crystal & space group & system & method & remark & result \\
\hline
Ba$_{2}$RuAlO$_{6}$ & No. 166 & - & PBEsol & not the ground state & theoretical occupied-unoccupied gap 0.000 eV \\
In$_{3}$Ga$_{3}$As$_{4}$Sb$_{2}$ & No. 6 & - & MS-PBEl & - & theoretical occupied-unoccupied gap 0.000 eV \\
monoclinic arsenic tritelluride & - & molybdenum at the arsenic position (6-fold site), 25% Mo & r2SCAN+rVV10 & - & theoretical occupied-unoccupied gap 0.000 eV \\
Sr$_{3}$VN$_{3}$ & No. 63 & neutral vacancy on the strontium sublattice (site 2 of 2), 28-atom cell & HSE06 & - & theoretical occupied-unoccupied gap 0.631 eV; net magnetic moment of the simulation cell (spin only) 2 Bohr magnetons; largest local spin magnetic moment μ$_{spin}$ 0.567 Bohr magnetons \\
2H-ScCuO$_{2}$ & - & manganese at the copper position, 1 in 8 & RS-DDH & - & theoretical occupied-unoccupied gap 1.391 eV; net magnetic moment of the simulation cell (spin only) 4 Bohr magnetons; largest local spin magnetic moment μ$_{spin}$ 3.639 Bohr magnetons \\
ScGeSb$_{3}$Te$_{7}$ & No. 156 & neutral germanium-on-tellurium antisite defect (site 2 of 7), 36-atom cell & r2SCAN+rVV10 & - & theoretical occupied-unoccupied gap 0.000 eV \\
KH$_{3}$Cu$_{2}$Se$_{2}$O$_{10}$ & No. 12 & neutral vacancy on the hydrogen sublattice (2-fold site), 36-atom cell & PBEsol0 & - & theoretical occupied-unoccupied gap 0.000 eV; largest local spin magnetic moment μ$_{spin}$ 0.664 Bohr magnetons \\
Cd$_{3}$Hg$_{3}$S$_{4}$Te$_{2}$ & No. 156 & - & AM05 & - & theoretical occupied-unoccupied gap 0.000 eV \\